First-principles data

a-Si₃N₄ with 4.3 F/nm² and 4.3 NH/nm², surface N atom (bonded to H and 3 Si; donating an H bond to O; 1.3 Å below the adsorbate-free surface's top heavy atom) beside reacted acetic acid (split into C2H3O2 (on Si) and H (on N)), 0.86 nm⁻² coverage
functional: r2SCAN ΔSCF on r2SCAN+rVV10 geometries
remark: its lab check passed, but had no case like this; one small patch, and a learned potential made the glass; the surface is metastable, as it has a lower form; other products may be lower
BE(N 1s) relative to E_vac of the surface prior to adsorption (single-line experimental calibration): 404.42 eV
ΔBE(N 1s) vs. the substrate peak: 1.61 eV
N 1s BE shift from the substrate line (initial-state part only): 1.52 eV
ΔBE_final(N 1s) vs. substrate peak: 0.09 eV